compound & system & functional & remark & overall reaction energy per removed atom [eV] \\
\hline
α-AlF3(01-12) with one added AlF3 unit & reaction Al* + 3 F* + 2 CH3SH(g) → AlF(SCH3)2(g) + 2 HF(g) at the added Al atom (originally bonded to 5 F), 1.92 nm² cell & RPBE//r2SCAN+rVV10 & r2SCAN+rVV10 missed its lab check on which materials etch & 3.25 \\